{"compound": "NOCl", "space_group": "P21/c", "system": "at 6 GPa", "method": "PET-MAD-S 1.6+D3(BJ) (machine-learned potential)", "lowest zone-center optical phonon frequency (negative if imaginary) [cm-1]": 78.98}
{"compound": "InAl2BSb4", "space_group": "R3m", "method": "DFT-r2SCAN", "V/N [Å3/atom]": 28.1}